We ran r2SCAN fit to orders, mean field on Sr2Ni2O3F2 in No. 69 (transition: Néel) and found that its mean-field T_N from exchange constants fitted to magnetic orderings is 1004 K.
We ran r²SCAN on CsKFe2S4 in No. 5 and found that its formation energy is -1.1 eV per atom.
We ran HSE06 on tetragonal strontium tungstate and found that its magnetic moment is 0.0 μB per atom.
When La2Pt2Bi in No. 127 is calculated with the RPA on formation and cohesion (on PBEsol's orbitals), the compound formation energy from RPA total energies is -1.06 eV per atom.
We ran r²SCAN on KAu3S2 in No. 164 and found that its magnetic moment is 0.0 μB per atom.
We ran r²SCAN on Sr4PCl5 in Immm and found that its formation energy is -2.5 eV per atom.
We ran r²SCAN on Y2Pt3Cu14 in No. 155 and found that its formation energy is -0.3 eV per atom.
We ran r²SCAN on Ni3SnN in No. 221 and found that its formation energy is 0.0 eV per atom.